Task: estimate the r2SCAN+rVV10 result for Pt on the Mo site (Pt(Mo)) in 3R-molybdenum disulfide (R3m).
Answer: Bader charge on Pt for defect charge state q = +1 0.24 e, Bader charge on Pt for defect charge state q = -1 0.24 e and Bader charge on Pt for defect charge state q = -2 0.24 e